DFT results

tetragonal SrNi2B2C (No. 139)
functional: r²SCAN
calculated energy gap: 0.0 eV